AlSbTe [#157]
functional: r2SCANh
magnetic moment: 0.00 μB/atom